1. CaZrSe₃ [P2₁/m, monoclinic]: DFT-r2SCAN net magnetic moment μ 0.00 μB per atom